First-principles data

With PET-OMat-S (machine-learned potential), we obtain for MnPt$_{7}$ in I4/mmm, No. 139 (+1% uniaxial deformation along [110]) an energy relative to the unstrained structure of 0.867 meV/atom and a uniaxial stress σ (positive in tension) of 1.734 GPa.